Computed values

According to HSE, the (001) surface of MgMnF4 in C2/c (3.6 Å film) has an E_vac − E_CBM of 2.3 eV.
According to vdW-DF2, the (100) face of K2CdSbH in P21/m (7.1 Å film) has an E_vac − E_CBM of 2.1 eV.
According to GGA-PBEsol, the (010) face of CaLaAgTe3 in P21/m (6.5 Å film) has an E_vac − E_CBM of 3.8 eV.
At the SCAN+rVV10 level, the (11-20) face of NaIrS2 in P-3m1 (9.1 Å film) shows an E_vac − E_CBM of 4.2 eV.
According to LDA, the (110) surface of BaScAuTe3 in Cmcm (4.2 Å film) (remark: doubtful: the cells may differ in a second way, such as a distortion that only some of them made, so their differences needn't come from the stated change) has an E_vac − E_CBM of 4.2 eV.
According to HSE, a neutral Ca monovacancy in a sheet of Ca2MnBr6 (27-atom cell) has an E_vac − E_CBM of 6.4 eV.
According to GGA-PBEsol, the (110) surface of low-cristobalite AlPO4 in C2221 (5.1 Å film) has an E_vac − E_CBM of 2.7 eV.
At the r²SCAN level, an atomically thin sheet of TiCl2 shows an E_vac − E_CBM of 3.3 eV.
At the r²SCAN level, the (010) face of MgCdSeTe in Cc (4.4 Å film) shows an E_vac − E_CBM of 3.1 eV.
According to r²SCAN, a (110) film of Pb3S2I2 (about 12 Å thick (on the ordered crystal's own axes), with Sn for the outermost Pb) has an E_vac − E_CBM of 3.7 eV.
According to mBEEF, the (010) surface of RbVO3 in Pbcm (22.6 Å film) has an E_vac − E_CBM of 3.5 eV.
At the r²SCAN level, the (100) surface of BeZn2Te3 in Imm2 (8.4 Å film) shows an E_vac − E_CBM of 3.1 eV.
At the BLYP+D3(BJ) level, the (110) face of Rb2MgCdF6 in Fm-3m (9.0 Å film) shows an E_vac − E_CBM of 3.7 eV.
According to r2SCAN+D3(BJ)-ATM, the (010) face of RbKC2 in Pnma (14.3 Å film) has an E_vac − E_CBM of 0.5 eV.
According to r2SCAN+SOC, the (001) surface of Sc3Ga2N5 in Immm (7.7 Å film) has an E_vac − E_CBM of 2.8 eV.
At the HSE06@PBE level, the (11-20) face of rhombohedral KO3I in R3m (12.3 Å film) shows an E_vac − E_CBM of 2.6 eV.